Compound  Case  Functional  Remark  s-projected atomic spin population (PAW sphere) [electrons]  α minus β p-electron population in the atom's PAW sphere [electrons]  on-site d spin population (PAW sphere) [electrons]
InGaZnO4 (amorphous, low density, 5.24 g/cm³)  In atom (neighbours O at 2.16, 2.21, 2.30, 2.30 and 2.46 Å; nearest metal Zn at 3.11 Å; 2.21 Å from the defect) with the most spin in its sphere at an O vacancy (charge +1; the missing O was bonded to 1 In and 2 Zn; nearest metals Zn at 2.1 Å, Zn at 2.2 Å, In at 2.2 Å, Zn at 3.5 Å and In at 5.0 Å)  HSE06 on r²SCAN geometries  a learned potential made the glass; this form is never the stable one in HSE06  0.151  0.056  0.006